First-principles data

DFT-r2SCAN run on zinc-blende AsGa, B–O complex (B_Ga–O_As), charge +1, Cs symmetry, atom: the defect's O, with 1 B and 1 Ga as neighbours (remark: the structure may be metastable in r2SCAN) finished: Einstein frequency along the stiffest axis (all other atoms fixed) = 855 cm⁻¹, second-highest vibrational wavenumber from the single-atom partial Hessian (all other atoms frozen) = 324 cm⁻¹, lowest principal Einstein frequency of the atom with the rest of the lattice held fixed = 254 cm⁻¹
rev-vdW-DF2 run on CCH2CH2C adsorbed on Ir(111) already carrying 3.9 N adatoms per square nanometre, 1.03 nm² of surface per periodic cell finished: shortest C–Ir bond length between adsorbate and surface = 2.02 Å, longest C–C bond in the adsorbed species = 1.58 Å, C–H bond distance in the adsorbate = 1.10 Å